Simulation summary

r2SCAN run on amorphous oxide of In and Zn in the atomic ratio 1:2, O atom (bonded to 2 In and 1 Zn; to 3 In and 1 Zn without the defect; 3.18 Å from the defect) at interstitial H (charge -1; as a hydroxyl; nearest metals Zn at 2.4 Å, Zn at 2.5 Å, In at 2.9 Å, Zn at 3.0 Å and In at 3.1 Å) (remark: not checked against measurements; a learned potential made the glass; it may ionize in a larger cell; metals trap two of the electrons, and in HSE06 such forms are almost never as stable as charge +1; includes a lasting rearrangement of the glass; without the cell's charged background, about 0.2 eV higher per unit of positive charge; with the core hole its sign may differ) finished: initial-state O 1s binding-energy shift (relative to its element's mean in the defect-free film) = -0.20 eV, initial-state O 1s binding-energy shift (relative to the same atom without the defect) = -0.04 eV
r2SCAN run on amorphous In-Ga-Zn-O (In:Ga:Zn = 1:3:6), O atom (bonded to 1 In, 1 Ga and 1 Zn; to 1 In, 1 Ga and 2 Zn without the defect; 2.67 Å from the defect) at an O vacancy holding one H (charge -1; as H on metal; the missing O was bonded to 1 In, 1 Ga and 2 Zn; nearest metals Zn at 1.6 Å, Zn at 1.8 Å, Ga at 2.2 Å, In at 2.3 Å and Zn at 2.6 Å) (remark: not checked against measurements; a learned potential made the glass; it may ionize in a larger cell; metals trap two of the electrons, and in HSE06 such forms are almost never as stable as charge +1; without the cell's charged background, about 0.2 eV higher per unit of positive charge; with the core hole its sign may differ) finished: initial-state O 1s binding-energy shift (relative to its element's mean in the defect-free film) = -0.31 eV, initial-state O 1s binding-energy shift (relative to the same atom without the defect) = -0.16 eV
r2SCAN run on amorphous In-Ga-Zn-O (In:Ga:Zn = 2:3:1), O atom (bonded to 2 Ga and 1 Zn; to 3 Ga without the defect; 2.54 Å from the defect) at an O vacancy (charge 0; the missing O was bonded to 2 In, 1 Ga and 1 Zn; nearest metals Zn at 1.4 Å, In at 1.8 Å, In at 2.3 Å, Ga at 2.7 Å and Ga at 3.8 Å) (remark: not checked against measurements; a learned potential made the glass; with the core hole its sign may differ) finished: initial-state O 1s binding-energy shift (relative to its element's mean in the defect-free film) = 0.31 eV, initial-state O 1s binding-energy shift (relative to the same atom without the defect) = 0.10 eV
r2SCAN run on amorphous In-Ga-Zn-O (In:Ga:Zn = 1:3:2), O atom (bonded to 1 In, 1 Ga and 1 Zn; 3.59 Å from the defect) at interstitial H (charge +1; as a hydroxyl; nearest metals Zn at 2.3 Å, Ga at 2.3 Å, Zn at 2.8 Å, Ga at 2.9 Å and Ga at 3.0 Å) (remark: not checked against measurements; a learned potential made the glass; includes a lasting rearrangement of the glass; without the cell's charged background, about 0.2 eV higher per unit of positive charge; with the core hole its sign may differ) finished: initial-state O 1s binding-energy shift (relative to its element's mean in the defect-free film) = -0.14 eV, initial-state O 1s binding-energy shift (relative to the same atom without the defect) = -0.06 eV
r2SCAN run on amorphous Ga-Zn oxide (Ga:Zn = 1:1), O atom (bonded to 2 Ga; 1.59 Å from the defect) at interstitial H (charge -1; as a hydroxyl; nearest metals Zn at 2.5 Å, Ga at 2.5 Å, Zn at 2.5 Å, Ga at 2.6 Å and Ga at 3.0 Å) (remark: not checked against measurements; a learned potential made the glass; metals trap two of the electrons; includes a lasting rearrangement of the glass; without the cell's charged background, about 0.2 eV higher per unit of positive charge; with the core hole its sign may differ) finished: initial-state O 1s binding-energy shift (relative to its element's mean in the defect-free film) = -0.20 eV, initial-state O 1s binding-energy shift (relative to the same atom without the defect) = 0.63 eV
r2SCAN run on amorphous oxide of In and Ga in the atomic ratio 1:1, O atom (bonded to 4 In; 3.01 Å from the defect) at an O vacancy holding two H (charge +2; as one H on metal and a hydroxyl; the missing O was bonded to 2 In and 1 Ga; nearest metals Ga at 1.8 Å, In at 2.3 Å, In at 2.9 Å, In at 3.7 Å and Ga at 3.7 Å) (remark: not checked against measurements; a learned potential made the glass; without the cell's charged background, about 0.2 eV higher per unit of positive charge; with the core hole its sign may differ) finished: initial-state O 1s binding-energy shift (relative to its element's mean in the defect-free film) = 0.71 eV, initial-state O 1s binding-energy shift (relative to the same atom without the defect) = 0.28 eV
r2SCAN run on amorphous In2O3, O atom (bonded to 4 In; 2.78 Å from the defect) at an O vacancy holding one H (charge +1; as H on metal; the missing O was bonded to 4 In; nearest metals In at 2.2 Å, In at 2.3 Å, In at 2.3 Å, In at 2.6 Å and In at 3.9 Å) (remark: not checked against measurements; a learned potential made the glass; without the cell's charged background, about 0.2 eV higher per unit of positive charge; with the core hole its sign may differ) finished: initial-state O 1s binding-energy shift (relative to its element's mean in the defect-free film) = 0.73 eV, initial-state O 1s binding-energy shift (relative to the same atom without the defect) = 0.30 eV
r2SCAN run on amorphous In-Ga-Zn oxide (In:Ga:Zn = 2:1:2), O atom (bonded to 3 In and 1 Ga; 3.62 Å from the defect) at an O vacancy (charge +2; the missing O was bonded to 2 In and 1 Ga; nearest metals Ga at 2.0 Å, In at 2.2 Å, In at 2.5 Å, Ga at 3.3 Å and Zn at 3.6 Å) (remark: not checked against measurements; a learned potential made the glass; includes a lasting rearrangement of the glass; without the cell's charged background, about 0.2 eV higher per unit of positive charge; with the core hole its sign may differ) finished: initial-state O 1s binding-energy shift (relative to its element's mean in the defect-free film) = 0.17 eV, initial-state O 1s binding-energy shift (relative to the same atom without the defect) = 0.38 eV
r2SCAN run on amorphous oxide of In and Ga in the atomic ratio 1:5, O atom (bonded to 1 In and 2 Ga; 3.97 Å from the defect) at interstitial H (charge -1; as a hydroxyl; nearest metals Ga at 2.6 Å, Ga at 2.7 Å, Ga at 2.8 Å, Ga at 2.9 Å and Ga at 3.0 Å) (remark: not checked against measurements; a learned potential made the glass; metals trap two of the electrons, and in HSE06 such forms are almost never as stable as charge +1; includes a lasting rearrangement of the glass; without the cell's charged background, about 0.2 eV higher per unit of positive charge; with the core hole its sign may differ) finished: initial-state O 1s binding-energy shift (relative to its element's mean in the defect-free film) = -0.03 eV, initial-state O 1s binding-energy shift (relative to the same atom without the defect) = 0.01 eV
r2SCAN run on low-density a-InGaZnO4 (ρ = 5.24 g/cm³), O atom (bonded to 2 Ga and 1 Zn; 3.59 Å from the defect) at interstitial H (charge +1; as a hydroxyl; nearest metals Zn at 2.5 Å, In at 2.7 Å, Zn at 3.0 Å, Zn at 3.1 Å and Ga at 3.4 Å) (remark: not checked against measurements; a learned potential made the glass; includes a lasting rearrangement of the glass; without the cell's charged background, about 0.2 eV higher per unit of positive charge; with the core hole its sign may differ) finished: initial-state O 1s binding-energy shift (relative to its element's mean in the defect-free film) = -0.05 eV, initial-state O 1s binding-energy shift (relative to the same atom without the defect) = -0.10 eV
r2SCAN run on amorphous In-Ga-Zn-O (In:Ga:Zn = 1:4:1), O atom (neighbours Ga at 1.82 Å (which has 4 O), Ga at 1.87 Å (5 O), Zn at 1.94 Å (4 O)), defect-free, melt-quenched sample 6 (remark: not checked against measurements; a learned potential made the glass) finished: initial-state O 1s binding-energy shift (relative to its element's mean in the defect-free film) = -0.30 eV
r2SCAN run on amorphous Ga-Zn oxide (Ga:Zn = 1:2), O atom (bonded to 3 Zn; 3.07 Å from the defect) at interstitial H (charge -1; as H on metal; nearest metals Zn at 1.7 Å, Zn at 1.8 Å, Zn at 2.7 Å, Zn at 3.0 Å and Zn at 3.3 Å) (remark: not checked against measurements; a learned potential made the glass; usually not the lowest form at this charge; includes a lasting rearrangement of the glass; without the cell's charged background, about 0.2 eV higher per unit of positive charge; with the core hole its sign may differ) finished: initial-state O 1s binding-energy shift (relative to its element's mean in the defect-free film) = -0.52 eV, initial-state O 1s binding-energy shift (relative to the same atom without the defect) = -0.04 eV
r2SCAN run on amorphous In-Zn oxide (In:Zn = 2:1), O atom (bonded to 4 In; 2.67 Å from the defect) at an O vacancy holding one H (charge -1; as H on metal; the missing O was bonded to 3 In and 1 Zn; nearest metals In at 1.9 Å, In at 2.1 Å, In at 2.6 Å, Zn at 2.7 Å and In at 2.9 Å) (remark: not checked against measurements; a learned potential made the glass; it may ionize in a larger cell; metals trap two of the electrons, and in HSE06 such forms are almost never as stable as charge +1; without the cell's charged background, about 0.2 eV higher per unit of positive charge; with the core hole its sign may differ) finished: initial-state O 1s binding-energy shift (relative to its element's mean in the defect-free film) = 0.15 eV, initial-state O 1s binding-energy shift (relative to the same atom without the defect) = 0.31 eV
r2SCAN run on amorphous oxide of In and Zn in the atomic ratio 1:3, O atom (bonded to 4 Zn; 3.17 Å from the defect) at an O vacancy holding one H (charge -1; as H on metal; the missing O was bonded to 3 In and 1 Zn; nearest metals Zn at 1.8 Å, In at 1.9 Å, Zn at 2.0 Å, In at 2.8 Å and In at 3.7 Å) (remark: not checked against measurements; a learned potential made the glass; it may ionize in a larger cell; metals trap two of the electrons, and in HSE06 such forms are almost never as stable as charge +1; includes a lasting rearrangement of the glass; without the cell's charged background, about 0.2 eV higher per unit of positive charge; with the core hole its sign may differ) finished: initial-state O 1s binding-energy shift (relative to its element's mean in the defect-free film) = 0.01 eV, initial-state O 1s binding-energy shift (relative to the same atom without the defect) = 0.15 eV
r2SCAN run on amorphous oxide of In and Zn in the atomic ratio 5:1, O atom (bonded to 3 In and 1 Zn; 3.27 Å from the defect) at interstitial H (charge +1; as a hydroxyl; nearest metals In at 2.5 Å, In at 2.6 Å, In at 2.7 Å, In at 2.8 Å and In at 3.2 Å) (remark: not checked against measurements; a learned potential made the glass; without the cell's charged background, about 0.2 eV higher per unit of positive charge; with the core hole its sign may differ) finished: initial-state O 1s binding-energy shift (relative to its element's mean in the defect-free film) = 0.35 eV, initial-state O 1s binding-energy shift (relative to the same atom without the defect) = 0.03 eV
r2SCAN run on amorphous In-Ga-Zn-O (In:Ga:Zn = 2:1:1), O atom (bonded to 1 In and 3 Zn; 3.26 Å from the defect) at interstitial H (charge -1; as a hydroxyl; nearest metals Ga at 2.2 Å, Zn at 2.3 Å, In at 2.4 Å, In at 3.0 Å and In at 3.0 Å) (remark: not checked against measurements; a learned potential made the glass; it may ionize in a larger cell; metals trap two of the electrons, and in HSE06 such forms are almost never as stable as charge +1; without the cell's charged background, about 0.2 eV higher per unit of positive charge; with the core hole its sign may differ) finished: initial-state O 1s binding-energy shift (relative to its element's mean in the defect-free film) = 0.27 eV, initial-state O 1s binding-energy shift (relative to the same atom without the defect) = 0.04 eV
r2SCAN run on amorphous In-Ga-Zn-O (In:Ga:Zn = 2:1:3), O atom (bonded to 2 In, 1 Ga and 1 Zn; 3.62 Å from the defect) at interstitial H (charge +1; as a hydroxyl; nearest metals In at 2.5 Å, In at 2.6 Å, Ga at 2.6 Å, Zn at 2.7 Å and In at 2.7 Å) (remark: not checked against measurements; a learned potential made the glass; without the cell's charged background, about 0.2 eV higher per unit of positive charge; with the core hole its sign may differ) finished: initial-state O 1s binding-energy shift (relative to its element's mean in the defect-free film) = -0.05 eV, initial-state O 1s binding-energy shift (relative to the same atom without the defect) = -0.10 eV
r2SCAN run on amorphous In-Ga-Zn-O (In:Ga:Zn = 5:1:3), O atom (bonded to 3 In and 1 Zn; 3.22 Å from the defect) at interstitial H (charge -1; as a hydroxyl; nearest metals In at 2.5 Å, In at 2.6 Å, In at 2.6 Å, Ga at 2.7 Å and Zn at 3.0 Å) (remark: not checked against measurements; a learned potential made the glass; it may ionize in a larger cell; metals trap two of the electrons, and in HSE06 such forms are almost never as stable as charge +1; without the cell's charged background, about 0.2 eV higher per unit of positive charge; with the core hole its sign may differ) finished: initial-state O 1s binding-energy shift (relative to its element's mean in the defect-free film) = 0.11 eV, initial-state O 1s binding-energy shift (relative to the same atom without the defect) = -0.17 eV
r2SCAN run on amorphous oxide of In and Ga in the atomic ratio 1:2, O atom (bonded to 1 In and 3 Ga; 3.00 Å from the defect) at interstitial H (charge +1; as a hydroxyl; nearest metals Ga at 2.4 Å, In at 2.8 Å, Ga at 2.8 Å, In at 3.0 Å and Ga at 3.1 Å) (remark: not checked against measurements; a learned potential made the glass; without the cell's charged background, about 0.2 eV higher per unit of positive charge; with the core hole its sign may differ) finished: initial-state O 1s binding-energy shift (relative to its element's mean in the defect-free film) = 0.26 eV, initial-state O 1s binding-energy shift (relative to the same atom without the defect) = 0.00 eV
r2SCAN run on amorphous In-Ga-Zn oxide (In:Ga:Zn = 1:2:1), O atom (neighbours Ga at 1.83 Å (which has 4 O), In at 2.10 Å (5 O), In at 2.16 Å (5 O)), defect-free, quenched sample 7 (remark: not checked against measurements; a learned potential made the glass) finished: initial-state O 1s binding-energy shift (relative to its element's mean in the defect-free film) = -0.14 eV
r2SCAN run on amorphous In-Ga-Zn oxide (In:Ga:Zn = 3:1:1), O atom (bonded to 2 In, 1 Ga and 1 Zn; 3.71 Å from the defect) at interstitial H (charge -1; as a hydroxyl; nearest metals Zn at 2.4 Å, Zn at 2.7 Å, In at 2.7 Å, In at 2.9 Å and In at 2.9 Å) (remark: not checked against measurements; a learned potential made the glass; metals trap two of the electrons, and in HSE06 such forms are almost never as stable as charge +1; includes a lasting rearrangement of the glass; without the cell's charged background, about 0.2 eV higher per unit of positive charge; with the core hole its sign may differ) finished: initial-state O 1s binding-energy shift (relative to its element's mean in the defect-free film) = 0.41 eV, initial-state O 1s binding-energy shift (relative to the same atom without the defect) = -0.23 eV
r2SCAN run on amorphous oxide of Ga and Zn in the atomic ratio 2:1, O atom (bonded to 1 Ga and 2 Zn; 3.16 Å from the defect) at an O vacancy (charge +2; the missing O was bonded to 3 Ga; nearest metals Ga at 1.9 Å, Ga at 1.9 Å, Ga at 2.1 Å, Ga at 3.2 Å and Zn at 3.5 Å) (remark: not checked against measurements; a learned potential made the glass; includes a lasting rearrangement of the glass; without the cell's charged background, about 0.2 eV higher per unit of positive charge; with the core hole its sign may differ) finished: initial-state O 1s binding-energy shift (relative to its element's mean in the defect-free film) = 0.02 eV, initial-state O 1s binding-energy shift (relative to the same atom without the defect) = 0.45 eV
r2SCAN run on amorphous oxide of Ga and Zn in the atomic ratio 5:1, O atom (bonded to 2 Ga and 1 Zn; 3.43 Å from the defect) at an O vacancy holding one H (charge +1; as H on metal; the missing O was bonded to 3 Ga; nearest metals Ga at 1.8 Å, Ga at 1.8 Å, Ga at 2.0 Å, Zn at 2.9 Å and Ga at 3.0 Å) (remark: not checked against measurements; a learned potential made the glass; without the cell's charged background, about 0.2 eV higher per unit of positive charge; with the core hole its sign may differ) finished: initial-state O 1s binding-energy shift (relative to its element's mean in the defect-free film) = 0.35 eV, initial-state O 1s binding-energy shift (relative to the same atom without the defect) = -0.12 eV
r2SCAN run on amorphous oxide of Ga and Zn in the atomic ratio 1:5, O atom (bonded to 4 Zn; 2.65 Å from the defect) at interstitial H (charge -1; as H on metal; nearest metals Zn at 1.7 Å, Zn at 1.7 Å, Zn at 2.2 Å, Zn at 2.8 Å and Zn at 3.4 Å) (remark: not checked against measurements; a learned potential made the glass; usually not the lowest form at this charge; without the cell's charged background, about 0.2 eV higher per unit of positive charge; with the core hole its sign may differ) finished: initial-state O 1s binding-energy shift (relative to its element's mean in the defect-free film) = -0.47 eV, initial-state O 1s binding-energy shift (relative to the same atom without the defect) = -0.35 eV
r2SCAN run on amorphous In-Ga-Zn-O (In:Ga:Zn = 1:1:2), O atom (bonded to 2 In and 2 Zn; 3.03 Å from the defect) at an O vacancy (charge 0; the missing O was bonded to 2 In and 2 Zn; nearest metals Zn at 1.6 Å, In at 1.9 Å, In at 2.4 Å, Zn at 2.6 Å and Ga at 3.3 Å) (remark: not checked against measurements; a learned potential made the glass; with the core hole its sign may differ) finished: initial-state O 1s binding-energy shift (relative to its element's mean in the defect-free film) = 0.11 eV, initial-state O 1s binding-energy shift (relative to the same atom without the defect) = 0.07 eV
r2SCAN run on amorphous In-Ga-Zn oxide (In:Ga:Zn = 5:1:6), O atom (bonded to 1 In, 1 Ga and 2 Zn; 2.51 Å from the defect) at interstitial H (charge -1; as H on metal; nearest metals In at 1.8 Å, Ga at 2.2 Å, Zn at 2.6 Å, Zn at 2.7 Å and Ga at 2.9 Å) (remark: not checked against measurements; a learned potential made the glass; usually not the lowest form at this charge; without the cell's charged background, about 0.2 eV higher per unit of positive charge; with the core hole its sign may differ) finished: initial-state O 1s binding-energy shift (relative to its element's mean in the defect-free film) = 0.02 eV, initial-state O 1s binding-energy shift (relative to the same atom without the defect) = -0.11 eV
r2SCAN run on amorphous oxide of In and Zn in the atomic ratio 1:1, O atom (bonded to 2 In and 1 Zn; 3.50 Å from the defect) at an O vacancy holding two H (charge +2; as one H on metal and a hydroxyl; the missing O was bonded to 3 In; nearest metals In at 1.9 Å, In at 2.3 Å, In at 2.7 Å, Zn at 3.3 Å and Zn at 3.4 Å) (remark: not checked against measurements; a learned potential made the glass; includes a lasting rearrangement of the glass; without the cell's charged background, about 0.2 eV higher per unit of positive charge; with the core hole its sign may differ) finished: initial-state O 1s binding-energy shift (relative to its element's mean in the defect-free film) = -0.32 eV, initial-state O 1s binding-energy shift (relative to the same atom without the defect) = -0.13 eV
r2SCAN run on Ga2O3 in the amorphous phase, O atom (bonded to 4 Ga; 2.72 Å from the defect) at interstitial H (charge -1; as H on metal; nearest metals Ga at 1.6 Å, Ga at 2.0 Å, Ga at 2.7 Å, Ga at 2.9 Å and Ga at 2.9 Å) (remark: not checked against measurements; a learned potential made the glass; usually not the lowest form at this charge; without the cell's charged background, about 0.2 eV higher per unit of positive charge; with the core hole its sign may differ) finished: initial-state O 1s binding-energy shift (relative to its element's mean in the defect-free film) = 0.23 eV, initial-state O 1s binding-energy shift (relative to the same atom without the defect) = -0.16 eV
r2SCAN run on amorphous In-Ga-Zn-O (In:Ga:Zn = 3:2:1), O atom (bonded to 3 In and 1 Ga; 3.57 Å from the defect) at interstitial H (charge +1; as a hydroxyl; nearest metals Zn at 2.3 Å, Ga at 2.4 Å, In at 2.6 Å, Ga at 3.0 Å and In at 3.0 Å) (remark: not checked against measurements; a learned potential made the glass; without the cell's charged background, about 0.2 eV higher per unit of positive charge; with the core hole its sign may differ) finished: initial-state O 1s binding-energy shift (relative to its element's mean in the defect-free film) = -0.05 eV, initial-state O 1s binding-energy shift (relative to the same atom without the defect) = -0.09 eV